ZnInGaTe4 (space group No. 82) by r2SCAN+rVV10 => m_n* parallel to the (001) plane 0.30 m0, effective mass of electrons along the crystallographic c axis 0.36 m0
Ag3NbO4 (space group No. 31) by DFT-r2SCAN => electron effective mass along the a axis 1.1 m0, effective mass of electrons along the crystallographic c axis 1.5 m0, electron effective mass along b 2.2 m0
Li4MnSi2S7 (space group No. 9) by DFT-r2SCAN => m_e* at 9° from a 16 m0, effective electron mass at 9° to the ab-plane normal 31 m0
RbCu2BrCl2 (space group No. 11) by r2SCAN+rVV10 => electron effective mass at 8° from [10−1] 0.44 m0, electron effective mass at 10° from [101] 0.48 m0, electron effective mass along b 0.49 m0
lithium cobalt arsenate (space group No. 62) by r2SCAN+U => effective mass of electrons along the crystallographic c axis 0.44 m0, electron effective mass along the a axis 0.52 m0, electron effective mass along b 0.52 m0
RuTeSe (space group No. 14) by DFT-r2SCAN => electron effective mass along b 0.61 m0, electron effective mass at 8° from [10−1] 0.99 m0, electron effective mass at 8° from [101] 1.3 m0
KNaMoF6 (space group No. 163) by r2SCAN+U => m_n* parallel to the (001) plane 44 m0, effective mass of electrons along the crystallographic c axis 37 m0
KGaGe (space group P-6m2) by DFT-r2SCAN => m_n* parallel to the (001) plane 0.39 m0, effective mass of electrons along the crystallographic c axis 0.99 m0
Mg3FeSi2O8 (space group P21/c) by r2SCAN+U => effective electron mass at 5° to the ab-plane normal 10 m0, m_e* at 5° from a 16 m0
USe2Br2 (space group No. 12) by r2SCAN+rVV10 => electron effective mass at 11° from [101] 5.1 m0, electron effective mass at 11° from [10−1] 23 m0
NaAgMnTe2 (space group No. 156) by r2SCAN+rVV10 => m_n* parallel to the (001) plane 1.1 m0, effective mass of electrons along the crystallographic c axis 14 m0
Li3RaP2 (space group No. 12) by DFT-r2SCAN => effective mass of electrons along the crystallographic c axis 0.35 m0, electron effective mass along b 0.72 m0, effective electron mass along a* 3.7 m0
Ba3SeO6 (space group No. 148) by DFT-r2SCAN => m_n* parallel to the (001) plane 0.63 m0, effective mass of electrons along the crystallographic c axis 0.66 m0
V4O5F7 (space group No. 1) by r2SCAN+U => electron effective mass along b 0.76 m0, electron effective mass along the a axis 3.8 m0
HgNbBr6 (space group C2/m) by r2SCAN+rVV10 => effective mass m_n* for electrons 11° away from the c axis 2.1 m0, electron effective mass along b 3.6 m0, electron effective mass m* along a direction tilted 11° from the reciprocal axis a* 4.1 m0
Cs3Ag2HP4O14 (space group No. 2) by DFT-r2SCAN => electron effective mass along the a axis 0.95 m0
In2GeTe6 (space group C2/c) by r2SCAN+rVV10 => m_e* at 6° from a 0.31 m0, electron effective mass along b 1.3 m0, effective electron mass at 6° to the ab-plane normal 2.0 m0
diiodine pentoxide (space group No. 14) by DFT-r2SCAN => effective electron mass along a* 0.53 m0, effective mass of electrons along the crystallographic c axis 1.3 m0, electron effective mass along b 1.7 m0
KYPuCl6 (space group No. 163) by r2SCAN+rVV10 => m_n* parallel to the (001) plane 2.4 m0, effective mass of electrons along the crystallographic c axis 11 m0
Tl2Ag2UTe4 (space group C2/m) by r2SCAN+rVV10 => electron effective mass m* along a direction tilted 9° from the reciprocal axis a* 1.9 m0, effective mass m_n* for electrons 9° away from the c axis 3.6 m0, electron effective mass along b 4.5 m0
Gd2Ge2O7 (space group P1) by DFT-r2SCAN => electron effective mass at 22° from [1−11] 2.6 m0, electron effective mass at 19° from [111] 2.9 m0, electron effective mass at 13° from [10−1] 3.3 m0
Rb3AgMg2Cl8 (space group No. 164) by r2SCAN+rVV10 => m_n* parallel to the (001) plane 0.45 m0, effective mass of electrons along the crystallographic c axis 0.49 m0
Fr5KH6 (space group No. 12) by r2SCAN+rVV10 => effective electron mass at 15° to the ab-plane normal 0.40 m0, m_e* at 15° from a 0.44 m0, electron effective mass along b 0.45 m0
NiCl2F2 (space group No. 127) by r2SCAN+U+rVV10 => m_n* parallel to the (001) plane 0.66 m0, effective mass of electrons along the crystallographic c axis 9.4 m0
ordered Mg0.5Zn0.5Se (space group No. 8) by r2SCAN+rVV10 => electron effective mass along b 0.17 m0, effective electron mass at 12° to the ab-plane normal 0.19 m0, m_e* at 12° from a 0.19 m0
LuAuS2 (space group No. 194) by r2SCAN+rVV10 => m_n* parallel to the (001) plane 0.77 m0, effective mass of electrons along the crystallographic c axis 0.33 m0
Ag5PtCl12 (space group No. 2) by r2SCAN+rVV10 => electron effective mass at 2° from [110] 2.4 m0, electron effective mass at 11° from [1−11] 8.4 m0, electron effective mass at 26° from [1−10] 34 m0
Ca2SeF2 (space group No. 139) by DFT-r2SCAN => m_n* parallel to the (001) plane 0.86 m0, effective mass of electrons along the crystallographic c axis 4.2 m0
NaCuTiSe3 (space group No. 11) by DFT-r2SCAN => electron effective mass along b 0.44 m0, electron effective mass along the a axis 1.1 m0, effective electron mass along c* 7.1 m0
magnesium tungsten oxide (space group No. 60) by DFT-r2SCAN => electron effective mass along b 3.0 m0, electron effective mass along the a axis 5.4 m0, effective mass of electrons along the crystallographic c axis 26 m0
LaLu3S6 (space group No. 11) by DFT-r2SCAN => electron effective mass along b 0.42 m0, electron effective mass at 9° from [101] 0.81 m0, electron effective mass at 11° from [10−1] 1.3 m0
BiGa2Al(BO3)4 (space group No. 5) by DFT-r2SCAN => effective mass m_n* for electrons 18° away from the c axis 0.92 m0, electron effective mass along b 1.1 m0, electron effective mass m* along a direction tilted 18° from the reciprocal axis a* 1.3 m0